Calculated properties

According to MACE-MPA-0 (machine-learned potential), monoclinic ordered Sc2P0.5As0.5Bi (P2/m, no. 10) has a lowest zone-centre optic mode frequency (negative when imaginary) of 57.04 cm^-1. According to r2SCAN, VIr3 (Pm-3m) (at 2 GPa) has a B0 of 358 GPa. According to PBEsol+DMFT, 2H-BaNiO3 has a max. long-lived d moment (PM state) of 0.000 μB and a largest instantaneous d-shell moment m_inst of 1.176 μB. At the LDA level, tetragonal cesium indium iodide Cs2InI5 (P4/mmm, no. 123) shows a ΔHf of -1.4 eV/atom. At the SevenNet-l3i5 (machine-learned potential) level, Zn3GeS4 (Pmm2) shows a ΔHf of -0.6 eV/atom. According to AM05, tetragonal titanium indium silicide Ti2InSi (P4/mmm, no. 123) has a density of states N(E) averaged over approximately EF ± 0.2 eV of 0.598 states/eV per atom and an average Fermi velocity of 3.294 10⁵ m/s. At the r2SCAN level, orthorhombic cesium mercury zinc selenide CsHgZnSe2 (Cmme, no. 67) shows a ΔHf of -0.7 eV/atom. At the OFR2 level, tetragonal Ru-Al compound Ru2Al3 (I4/mmm, no. 139) (biaxial ε∥ = -1.5%, (001) plane) shows a density of states N(E) averaged over approximately EF ± 0.2 eV of 0.282 states/eV per atom, a strain-induced change in total energy of 7.671 meV per atom and an avg. in-plane stress (+ = tension) of -5.912 GPa. At the RS-DDH level, triclinic ordered SiS1.5Se0.5 (P-1, no. 2) (P-1 site ordering, fraction of unlike pairs = 50%) shows a calculated energy band gap of 4.4 eV. At the HSE06+BSE level, rhombohedral COS (R3m, no. 160) shows a binding energy Eb of the lowest-energy direct exciton of 4.183 eV and a lowest dipole-allowed exciton energy of 4.900 eV. According to evGW@r2SCAN, LiScO2 (R-3m) has a calculated energy band gap of 6.3 eV. At the r2SCAN level, YScAu2Si2 (P3m1) (at 8 GPa) shows a volumetric strain of -6.194 %.